DFT results

At the PBE level, FeHo2C4 (Ibam) shows an a-axis length of 7.452 Å, a b lattice parameter of 9.565 Å and a lattice constant c of 5.012 Å.